Calculated properties

PBEsol predicts that a neutral Ga self-interstitial in orthorhombic Ga$_{5}$AlAsSb$_{5}$ (Pmm2, No. 25) (24 atoms per supercell) has a maximum displacement of a host atom from its unrelaxed position of 0.145 Å.
PBE+D3(BJ) gives Ruddlesden–Popper Cs$_{2}$CdCl$_{4}$ (I4/mmm, No. 139) an elastic tensor component C$_{44}$ of 4.05 GPa, a ν (Hill average) of 0.337, a polycrystalline longitudinal elastic wave velocity v$_{l}$ of 3.018 km s⁻¹, a shear sound speed (polycrystalline) of 1.496 km s⁻¹ and an elastic Debye temperature θ$_{D}$ of 154.8 K.
PBEsol gives a (10-10) slab of rhombohedral VTaC$_{2}$ (R-3m, No. 166) (5.3 Å thick film) a mean nearest-neighbour distance of 1.964 Å, a z$_{max}$ − z$_{min}$ of the slab's atomic positions of 4.238 Å and a shortest interatomic distance of 1.893 Å.
PBE gives orthorhombic NaMnFeAs$_{2}$ (Cmme, No. 67) a D(E) averaged from about 0.4 eV below to about 0.4 eV above E$_{F}$ of 0.670 states/eV per atom, a spin polarization near E$_{F}$ of -30.96 % and a maximum atom-resolved spin moment of 1.975 μB.